First-principles data

According to PBE, ZrTi2B2O [Cmmm] has an average volume per atom of 11 Å³ per atom. At the r2SCAN+U level, NiScAsO6 [P312] shows an average volume per atom of 10 Å³ per atom. According to r2SCAN, BaLaTi2O5 [P4/mmm] has an average volume per atom of 14 Å³ per atom. According to r2SCAN+rVV10, YAgSn2Se4 [Cmmm] has a ΔH_f of -0.9 eV per atom. According to PBEsol, YThFe4Ge4 [P4/mmm] has a logarithmic average phonon frequency ω_log of 16.1 meV and a product λ⟨ω²⟩ of EPC constant and mean square phonon frequency of 109 meV². According to r2SCAN linear response, SrNi2F6 [Fm-3m] has an energy width of the spin-wave dispersion from a linear-response (LR) calculation of 127 meV, a linear-response Curie–Weiss temperature Θ_CW of -465 K and a spin-wave velocity (linear response) of 43.9 km s⁻¹. At the r2SCAN level, Th3Co3Sb4 [I-43d] shows a net magnetization of 0.3 μ_B/atom. According to r2SCAN+rVV10, Bi2CdO2Se2 [P4_2/nmc] has a density of 8.30 g/cm3, a formation energy ΔE_cp relative to the most competing phases of 16 meV atom⁻¹ and a cohesive energy of 3.49 eV per atom. At the r2SCAN level, full-Heusler Mn2VSi shows a net magnetization of 0.2 μ_B/atom. According to r2SCAN+rVV10, ordered RbI0.5Br0.5 [R-3m] has a theoretical electronic band gap of 4.3 eV. According to r2SCAN, lithium aluminum diselenide [I-42d] has an optical dielectric constant calculated with r2SCAN of 4.55. At the r2SCAN level, YPt2Ge2 [P4/nmm] shows a density of 11.25 g/cm3, a formation energy ΔE_cp relative to the most competing phases of 16 meV atom⁻¹, a cohesive energy of 5.58 eV per atom and a D(E_F) of 0.52 per eV per atom.